Simulation summary

r2SCAN meta-GGA predicts that Pt3Cd2Cu (space group P-3m1) (on the lattice of Pt3Ag2Cu) has a softest optical mode frequency at q = 0 (negative if unstable) of 32.36 cm-1.

r2SCAN meta-GGA predicts that Si5C (space group P-6m2, No. 187) (-3% axial strain along [1-100] at fixed cross-section) has an electronic density of states near the Fermi level (within about 0.4 eV) of 0.117 states/eV per atom, a strain-induced change in total energy of 8.607 meV atom⁻¹ and an applied uniaxial stress (σ > 0 for tension) of -5.685 GPa.